First-principles data

1. ordered Zr0.5Ti0.5PdSi2 (Pm), +1.5% biaxial strain parallel to (001): r2SCAN unit-cell edge length a 4.919 Å, b 3.763 Å, lattice parameter c 6.799 Å, theoretical density 6.126 g/cm³, avg. NN distance r_NN 2.498 Å, minimum first-shell distance around Ti 2.512 Å